Computed values

AgSn3 (space group P4/mmm) / PET-OMat-S (machine-learned potential) (remark: without LO-TO splitting) / maximum zone-center phonon frequency (no LO-TO splitting) 102 cm^-1
Na2PtSe2 (space group Cmc21), -1.2% axial strain in the [010] direction / DFT-HSE06 / a 3.708 Å / lattice parameter b 10.68 Å / lattice constant c 11.46 Å / mass per unit volume 5.840 g cm⁻³ / mean distance to the closest neighbouring atom 2.668 Å / minimum first-shell coordination distance d_min of Pt 2.471 Å
HgBe3S3Se (space group R3m), uniaxial [11-20] strain of +2%, laterally clamped / DFT-r2SCAN (remark: without LO-TO splitting) / maximum zone-center phonon frequency (no LO-TO splitting) 639 cm^-1
Nb9Fe2Ru (space group C2/m) / DFT-PBEsol / atomic volume 15.8 A^3/atom